DFT results

compound; space group; functional; result; lab value
cubic FeP3; Im-3; DFT-r2SCAN; "nearest neighbours (Fe–P) 2.25 Å; nearest neighbours (P–P) 2.25 Å"; -
tetragonal Ir6WSc; P4/mmm; DFT-r2SCAN; "nearest neighbours (Ir–Ir) 2.68 Å; nearest neighbours (W–Ir) 2.71 Å; nearest neighbours (Sc–Ir) 2.75 Å"; -
rhombohedral La2O3 (lanthanum sesquioxide); R-3c; DFT-r2SCAN; theoretical band gap 4.22 eV; La2O3 (P-3m1): band gap 5.7 eV
monoclinic C16H12N2; P21/c; r2SCAN+rVV10; "mean Bader basin volume (C) 9.5 Å³; mean Bader basin volume (H) 6.3 Å³; mean Bader basin volume (N) 16.3 Å³"; -